Simulation summary

coherent, periodic (001) multilayer of perovskite-phase SrTiO₃ and SrZrO₃, repeating sequence of 1 then 1 cation planes, unstressed cell by PBEsol (remark: not checked against measurements) -> energy of formation from the perovskites, 0.5 SrTiO₃ + 0.5 SrZrO₃ 67.3 meV per formula unit
8-formula-unit SrTiO₃ perovskite supercell with 4 Zr substituted for Ti, one SQS supercell, lattice and ions fully relaxed by PBEsol (remark: not checked against measurements) -> energy of formation from the perovskites, 0.5 SrTiO₃ + 0.5 SrZrO₃ 86.5 meV per formula unit